Calculated properties

In3P2N (space group P3m1) / r2SCAN+rVV10+SOC / formation energy: -0.12 eV per atom
Na2ScInI4Br2 (space group P-1) / DFT (r2SCAN) / lowest optical phonon at the zone centre (negative if imaginary): 30.61 cm⁻¹ / mean electronic relative permittivity: 4.234 / long-wavelength refractive index (mean over directions): 2.058
MgCN2 (space group I-4m2) / DFT-PBEsol (remark: without LO-TO splitting) / highest zone-center phonon frequency: 2135 cm⁻¹
TiW2TaSi4 (space group Pmm2) / vdW-DF2 (remark: doubtful) / density of states within about 0.2 eV of the Fermi level: 0.557 states/eV per atom